DFT results

With PET-OMAD-S (machine-learned potential), we obtain for half-Heusler MgCuBi (biaxially strained by +2.25% in the (110) plane) a lowest Γ-point phonon frequency excluding acoustic modes (imaginary reported as negative) of 123.7 cm-1.